formula  space group  method  result
Cu4AlS4  I-42m  r2SCAN  shortest Al–S bond length 2.30 Å; shortest Cu–S bond length 2.31 Å
monoclinic BiIn$_6$Zn  C2/m  r2SCAN  shortest Zn–In bond length 2.99 Å; In–In nearest-neighbor distance 3.02 Å; shortest Zn–Bi bond length 3.05 Å
hexagonal InPdPu  P6$_3$/mmc  r2SCAN  shortest Pd–In bond length 2.88 Å; Pu–Pu nearest-neighbor distance 2.93 Å
triclinic AsMg$_2$MnO$_6$  P1  r2SCAN+U  shortest As–O bond length 1.77 Å; shortest Mn–O bond length 1.89 Å; shortest Mg–O bond length 1.99 Å
Ca2AuSn  Fm-3m  r2SCAN  shortest Ca–Au bond length 3.23 Å; shortest Ca–Sn bond length 3.23 Å
rhombohedral Os$_2$Ti$_5$  R$\bar{3}$m  r2SCAN  shortest Ti–Os bond length 2.54 Å
Ba2Sr3In6  P-6m2  r2SCAN  In–In nearest-neighbor distance 2.98 Å; shortest Sr–In bond length 3.33 Å; shortest Ba–In bond length 3.77 Å
CuCoAlO4  P41  r2SCAN+U  shortest Al–O bond length 1.89 Å; shortest Cu–O bond length 1.89 Å; shortest Co–O bond length 1.91 Å
tetragonal Br$_5$In$_2$RbZn  I4/mcm  r2SCAN+rVV10  shortest Zn–Br bond length 2.41 Å; shortest In–Br bond length 3.23 Å; shortest Rb–Br bond length 3.55 Å
tetragonal Ga$_2$Se$_4$Zn  P$\bar{4}$2m  r2SCAN  shortest Ga–Se bond length 2.43 Å; shortest Zn–Se bond length 2.46 Å
AgMoO2(PO4)  P21/c  r2SCAN  shortest P–O bond length 1.52 Å; shortest Mo–O bond length 1.70 Å; shortest Ag–O bond length 2.25 Å
tetragonal O$_6$RuSb$_2$  P4$_2$/mnm  r2SCAN  shortest Sb–O bond length 2.02 Å; shortest Ru–O bond length 2.06 Å
tetragonal EuGe$_2$MnRh  I$\bar{4}$m2  r2SCAN  shortest Mn–Ge bond length 2.50 Å; shortest Rh–Ge bond length 2.50 Å; shortest Eu–Ge bond length 3.19 Å
NaSbSe2  C2/c  r2SCAN+rVV10  shortest Sb–Se bond length 2.60 Å; shortest Na–Se bond length 2.97 Å
orthorhombic AgIn$_6$Y  Cmmm  r2SCAN  shortest Ag–In bond length 2.85 Å; In–In nearest-neighbor distance 3.00 Å; shortest Y–In bond length 3.29 Å
monoclinic Eu$_2$KMoO$_6$  C2/m  r2SCAN  shortest Mo–O bond length 1.78 Å; shortest Eu–O bond length 2.28 Å; shortest K–O bond length 2.60 Å
monoclinic C$_6$H$_{14}$N$_8$O$_{10}$S  C2/c  r2SCAN+rVV10  shortest H–O bond length 0.98 Å; shortest H–N bond length 1.02 Å; shortest C–O bond length 1.22 Å; shortest C–N bond length 1.30 Å; shortest O–S bond length 1.47 Å
C5H6ClN3O  Pnma  r2SCAN+rVV10  shortest C–H bond length 1.09 Å; shortest C–N bond length 1.31 Å; shortest C–O bond length 1.31 Å; shortest C–Cl bond length 1.73 Å
Ca2FePt2  Immm  r2SCAN  shortest Fe–Pt bond length 2.55 Å; shortest Ca–Pt bond length 3.02 Å
monoclinic CsRbSiTe$_3$  C2/m  r2SCAN+rVV10  shortest Si–Te bond length 2.46 Å; shortest Rb–Te bond length 3.59 Å; shortest Cs–Te bond length 3.78 Å
NaUIBr4  C2/m  r2SCAN+U  shortest U–Br bond length 2.73 Å; shortest Na–Br bond length 2.91 Å; shortest U–I bond length 3.10 Å
triclinic FeLa$_4$Ni$_3$O$_{12}$  P$\bar{1}$  r2SCAN+U  shortest Fe–O bond length 1.94 Å; shortest Ni–O bond length 1.95 Å; shortest La–O bond length 2.42 Å
tetragonal AuFePd  I4mm  r2SCAN  shortest Fe–Pd bond length 2.63 Å; shortest Fe–Au bond length 2.74 Å
triclinic Au$_2$I$_8$KU  P$\bar{1}$  r2SCAN+rVV10  shortest Au–I bond length 2.61 Å; shortest U–I bond length 2.93 Å; shortest K–I bond length 3.39 Å
tetragonal InRuY$_2$  P4/mmm  r2SCAN  shortest Y–Ru bond length 2.96 Å; shortest Y–In bond length 3.29 Å
monoclinic Ca$_2$Ga$_3$Ir$_2$Sn  Cm  r2SCAN  shortest Ir–Ga bond length 2.54 Å; shortest Ir–Sn bond length 2.68 Å; shortest Ca–Ir bond length 2.90 Å
orthorhombic MnNbO$_8$Ti$_2$  Cmmm  r2SCAN+U  shortest Ti–O bond length 1.88 Å; shortest Mn–O bond length 1.96 Å; shortest Nb–O bond length 1.97 Å
triclinic C$_9$H$_{11}$IO$_3$  P$\bar{1}$  r2SCAN+rVV10  shortest H–O bond length 0.98 Å; shortest C–H bond length 1.09 Å; shortest C–O bond length 1.21 Å; shortest C–I bond length 2.16 Å
monoclinic B$_2$MgO$_6$Pb$_2$  C2/m  r2SCAN  shortest B–O bond length 1.38 Å; shortest Mg–O bond length 2.06 Å; shortest Pb–O bond length 2.61 Å
monoclinic Pd$_6$Pt$_2$Zr  C2/m  r2SCAN  Pd–Pd nearest-neighbor distance 2.76 Å; shortest Pd–Pt bond length 2.76 Å; shortest Zr–Pd bond length 2.76 Å
orthorhombic Ca$_4$FeN$_4$  Ibca  r2SCAN  shortest Fe–N bond length 1.70 Å; shortest Ca–N bond length 2.42 Å
Y10Al4Ge11  C2/m  r2SCAN  Ge–Ge nearest-neighbor distance 2.57 Å; shortest Al–Ge bond length 2.65 Å; shortest Y–Ge bond length 2.98 Å